According to r²SCAN+U, monoclinic Ba3ZnW2O9 (C2, no. 5) has a principal EFG component V_zz at the Zn site of 0.77 ×10²¹ V/m², an EFG asymmetry (Zn) of 0.47, an absolute value of eQV_zz/h at the zinc nucleus of 2.28 MHz, a highest-frequency Zn NQR line of 0.656 MHz, a principal EFG component V_zz at the W site of -7.39 ×10²¹ V/m² and an EFG asymmetry (W) of 0.51.

At the r²SCAN+U level, tetragonal Sr2CuAtO6 (I4/m, no. 87) shows a principal EFG component V_zz at the Sr site of -4.54 ×10²¹ V/m², an EFG asymmetry (Sr) of 0.00, an absolute value of eQV_zz/h at the strontium nucleus of 33.5 MHz, a highest-frequency Sr NQR line of 5.58 MHz, a principal EFG component V_zz at the Cu site of -15.8 ×10²¹ V/m² and an EFG asymmetry (Cu) of 0.00.

According to r²SCAN, orthorhombic Sr2ZnAl3 (Pmm2, no. 25) has a principal EFG component V_zz at the Zn site of 9.94 ×10²¹ V/m², an EFG asymmetry (Zn) of 0.03, an absolute value of eQV_zz/h at the zinc nucleus of 29.3 MHz and a highest-frequency Zn NQR line of 8.79 MHz.

According to r²SCAN, tetragonal YCoNiSi2 (I-4m2, no. 119) has a principal EFG component V_zz at the Y site of -1.53 ×10²¹ V/m², an EFG asymmetry (Y) of 0.00, a principal EFG component V_zz at the Co site of -3.03 ×10²¹ V/m², an EFG asymmetry (Co) of 0.00, an absolute value of eQV_zz/h at the cobalt nucleus of 30.7 MHz and a highest-frequency Co NQR line of 6.59 MHz.

At the r²SCAN level, monoclinic Mg3Co2Al7 (C2/c, no. 15) shows a principal EFG component V_zz at the Co site of 1.62 ×10²¹ V/m², an EFG asymmetry (Co) of 0.23, an absolute value of eQV_zz/h at the cobalt nucleus of 16.4 MHz and a highest-frequency Co NQR line of 3.50 MHz.

According to r²SCAN, orthorhombic La3Pd2Sn2 (Pbcm, no. 57) has a principal EFG component V_zz at the Pd site of 19.3 ×10²¹ V/m², an EFG asymmetry (Pd) of 0.08, an absolute value of eQV_zz/h at the palladium nucleus of 308 MHz and a highest-frequency Pd NQR line of 92.3 MHz.

According to r²SCAN+U, trigonal RaFeTeO6 (P312, no. 149) has a principal EFG component V_zz at the Ra site of -31.7 ×10²¹ V/m², an EFG asymmetry (Ra) of 0.17, a principal EFG component V_zz at the Fe site of 1.36 ×10²¹ V/m², an EFG asymmetry (Fe) of 0.61, a principal EFG component V_zz at the Te site of -5.68 ×10²¹ V/m² and an EFG asymmetry (Te) of 0.80.

At the r²SCAN level, hexagonal ThRhGa (P-62m, no. 189) shows a principal EFG component V_zz at the Th site of 26.6 ×10²¹ V/m², an EFG asymmetry (Th) of 0.56, an absolute value of eQV_zz/h at the thorium nucleus of 2002 MHz, a highest-frequency Th NQR line of 570 MHz, a principal EFG component V_zz at the Ga site of -5.66 ×10²¹ V/m² and an EFG asymmetry (Ga) of 0.23.

According to r²SCAN+U, Co2Fe3Ti(PO4)6 (R3) has a principal EFG component V_zz at the Ti site of 0.83 ×10²¹ V/m², an EFG asymmetry (Ti) of 0.31, an absolute value of eQV_zz/h at the titanium nucleus of 4.98 MHz and a highest-frequency Ti NQR line of 1.06 MHz.

At the r²SCAN level, hexagonal Co3Ni (P-6m2, no. 187) shows a principal EFG component V_zz at the Ni site of 0.08 ×10²¹ V/m², an EFG asymmetry (Ni) of 0.00, an absolute value of eQV_zz/h at the nickel nucleus of 0.310 MHz and a highest-frequency Ni NQR line of 0.155 MHz.

According to r²SCAN, Sc2PtAl3 (P63/mmc) has a principal EFG component V_zz at the Sc site of -0.54 ×10²¹ V/m², an EFG asymmetry (Sc) of 0.00, an absolute value of eQV_zz/h at the scandium nucleus of 2.87 MHz, a highest-frequency Sc NQR line of 0.616 MHz, a principal EFG component V_zz at the Al site of -0.94 ×10²¹ V/m² and an EFG asymmetry (Al) of 0.44.

At the r²SCAN+rVV10 level, UI2Br2 (C2/c) shows a principal EFG component V_zz at the I site of 9.61 ×10²¹ V/m², an EFG asymmetry (I) of 0.20, an absolute value of eQV_zz/h at the iodine nucleus of 160 MHz, a highest-frequency I NQR line of 47.6 MHz, a principal EFG component V_zz at the Br site of -10.4 ×10²¹ V/m² and an EFG asymmetry (Br) of 0.36.

According to r²SCAN, SrPdAu11 (C2/m) has a principal EFG component V_zz at the Sr site of 1.30 ×10²¹ V/m², an EFG asymmetry (Sr) of 0.99, an absolute value of eQV_zz/h at the strontium nucleus of 9.56 MHz, a highest-frequency Sr NQR line of 1.46 MHz, a principal EFG component V_zz at the Pd site of 5.01 ×10²¹ V/m² and an EFG asymmetry (Pd) of 0.81.

At the r²SCAN level, triclinic FrPt(SO4)2 (P-1, no. 2) shows a principal EFG component V_zz at the Fr site of 9.55 ×10²¹ V/m², an EFG asymmetry (Fr) of 0.77, a principal EFG component V_zz at the S site of -5.08 ×10²¹ V/m², an EFG asymmetry (S) of 0.92, an absolute value of eQV_zz/h at the sulfur nucleus of 8.52 MHz and a highest-frequency S NQR line of 4.83 MHz.

According to r²SCAN, cubic Nb2Co6B (Fm-3m, no. 225) has a principal EFG component V_zz at the Nb site of 1.17 ×10²¹ V/m², an EFG asymmetry (Nb) of 0.00, an absolute value of eQV_zz/h at the niobium nucleus of 9.04 MHz, a highest-frequency Nb NQR line of 1.51 MHz, a principal EFG component V_zz at the Co site of 1.56 ×10²¹ V/m² and an EFG asymmetry (Co) of 0.98.

At the r²SCAN+U level, monoclinic CsPuF5 (C2/c, no. 15) shows a principal EFG component V_zz at the Cs site of -4.46 ×10²¹ V/m², an EFG asymmetry (Cs) of 0.03, an absolute value of eQV_zz/h at the cesium nucleus of 0.370 MHz and a highest-frequency Cs NQR line of 0.079 MHz.